Simulation summary

Formula & Space group & Functional & Minimum optical phonon frequency ω$_{min}$ at the Γ point (imaginary modes negative) [cm-1] \\
\hline
ZnSc2GeO6 & P-3m1 & r²SCAN+D3(BJ) & 28.86 \\